First-principles data

| crystal | space group | functional | mean electron mass [electron masses] |
|---|---|---|---|
| Mg2Cd2CaZnO6 | Cm | r2SCAN | 0.29 |